Simulation summary

trigonal Ga2PAs [P3m1], lattice fixed to that of In2PAs
functional: DFT-PBE
mean distance to the nearest neighbour: 2.601 Å
mean distance from the Ga site to its 4 nearest neighbours: 2.630 Å

Ti3Mo3Co7 [R3m], +1.5% biaxial strain in the (11-20) plane, other dimensions held
functional: DFT-PBEsol
mean distance to the nearest neighbour: 2.457 Å
shortest distance from Co to its first shell of neighbours: 2.347 Å
longest distance from Co to its first shell of neighbours: 2.882 Å

RhCu [P-6m2], +2% biaxial strain in the (0001) plane, other dimensions held
functional: DFT-PBEsol
mean distance to the nearest neighbour: 2.632 Å
shortest distance from Rh to its first shell of neighbours: 2.632 Å
longest distance from Rh to its first shell of neighbours: 2.676 Å

orthorhombic Pd2Co3Ge2Si3 [Cmmm], lattice fixed to that of Ru3Pd2Ge2Si3
functional: DFT-PBEsol
mean distance to the nearest neighbour: 2.498 Å
mean distance from the Co site to its 8 nearest neighbours: 2.528 Å

cubic Ti2CaGeO6 [Fm-3m], lattice fixed to that of CaTi2SnO6
functional: DFT-PBEsol
mean distance to the nearest neighbour: 2.098 Å
mean distance from the Ge site to its 12 nearest neighbours: 2.740 Å

cubic FeNi2Si [Fm-3m], lattice fixed to that of Ru2FeSi
functional: DFT-PBE
mean distance to the nearest neighbour: 2.556 Å
mean distance from the Ni site to its 8 nearest neighbours: 2.556 Å

Li8HfO6 [R-3], +3.6% biaxial strain in the (0001) plane, other dimensions held
functional: DFT-PBEsol
mean distance to the nearest neighbour: 1.989 Å
shortest distance from Li to its first shell of neighbours: 1.951 Å
longest distance from Li to its first shell of neighbours: 2.687 Å

orthorhombic HfZrO4 [Cmmm], lattice fixed to that of ZrGeO4
functional: DFT-PBEsol
mean distance to the nearest neighbour: 1.993 Å
mean distance from the Hf site to its 6 nearest neighbours: 2.002 Å

hexagonal perovskite NiRbCl3, +2% strain along the [0001] axis, no transverse cell relaxation
functional: DFT-r2SCAN
mean distance to the nearest neighbour: 2.626 Å
shortest distance from Ni to its first shell of neighbours: 2.410 Å
longest distance from Ni to its first shell of neighbours: 2.410 Å

orthorhombic GaNi2As [Pmc21], +2% biaxial strain parallel to (001), zero out-of-plane strain
functional: DFT-PBEsol
mean distance to the nearest neighbour: 2.352 Å
shortest distance from Ga to its first shell of neighbours: 2.387 Å
longest distance from Ga to its first shell of neighbours: 2.546 Å

trigonal GaB2N2As [P3m1], lattice fixed to that of GaB2N2P
functional: DFT-PBEsol
mean distance to the nearest neighbour: 1.737 Å
mean distance from the As site to its 4 nearest neighbours: 1.949 Å

2H graphite (C), +3% biaxial strain parallel to (0001), zero out-of-plane strain
functional: rVV10
mean distance to the nearest neighbour: 1.469 Å
shortest distance from C to its first shell of neighbours: 1.469 Å
longest distance from C to its first shell of neighbours: 1.469 Å

rhombohedral Al2CuCo2 [R3m], lattice fixed to that of Ag2CuAl2
functional: DFT-PBEsol
mean distance to the nearest neighbour: 2.584 Å
mean distance from the Co site to its 12 nearest neighbours: 2.700 Å

Hf2TiVO8 [P-42m], on the lattice of Hf2ZrTiO8
functional: DFT-PBE
mean distance to the nearest neighbour: 1.942 Å
mean distance from the V site to its 8 nearest neighbours: 2.231 Å

rhombohedral Ga2SeS [R3m]
functional: PBE+D3(BJ)
mean distance to the nearest neighbour: 2.409 Å
lattice constant a: 3.682 Å
mean distance from the Ga site to its 4 nearest neighbours: 2.419 Å

Na6S5O [P3], +2% uniaxial strain along [1-100], other dimensions held
functional: DFT-PBEsol
mean distance to the nearest neighbour: 2.273 Å
shortest distance from O to its first shell of neighbours: 1.718 Å
longest distance from O to its first shell of neighbours: 1.718 Å

CrAlF5 [Immm], on the lattice of CrGaF5
functional: DFT-PBEsol
mean distance to the nearest neighbour: 1.870 Å
mean distance from the Al site to its 6 nearest neighbours: 1.861 Å

tetragonal SnCSi6 [P-42m], -1.5% biaxial strain parallel to (001), zero out-of-plane strain
functional: DFT-PBE
mean distance to the nearest neighbour: 2.153 Å
shortest distance from Si to its first shell of neighbours: 2.005 Å
longest distance from Si to its first shell of neighbours: 2.353 Å

orthorhombic Al7CuCo4Rh2 [Amm2], applied [100]–[010] shear of +5.4%
functional: DFT-PBEsol
mean distance to the nearest neighbour: 2.436 Å
shortest distance from Rh to its first shell of neighbours: 2.438 Å
longest distance from Rh to its first shell of neighbours: 2.956 Å

hexagonal CrWSe4 [P-6m2], applied [1-100]–[0001] shear of +1.5%
functional: rev-vdW-DF2
mean distance to the nearest neighbour: 2.488 Å
shortest distance from Cr to its first shell of neighbours: 2.438 Å
longest distance from Cr to its first shell of neighbours: 2.441 Å

tetragonal Al3Ru [P42/mnm], lattice fixed to that of RuIn3
functional: DFT-r2SCAN
mean distance to the nearest neighbour: 2.684 Å
mean distance from the Al site to its first shell of neighbours: 2.718 Å

tetragonal ZrO2 [I41/amd], lattice fixed to that of NbO2
functional: DFT-PBEsol
mean distance to the nearest neighbour: 2.007 Å
mean distance from the Zr site to its 6 nearest neighbours: 2.011 Å

cubic Mn2ZnTe4 [Fd-3m], +1.6% biaxial strain parallel to (110), zero out-of-plane strain
functional: DFT-PBE
mean distance to the nearest neighbour: 2.729 Å
shortest distance from Mn to its first shell of neighbours: 2.795 Å
longest distance from Mn to its first shell of neighbours: 2.808 Å

orthorhombic RuTaP2 [Pmm2], lattice fixed to that of TaNbP2
functional: DFT-PBEsol
mean distance to the nearest neighbour: 2.500 Å
mean distance from the Ru site to its 6 nearest neighbours: 2.481 Å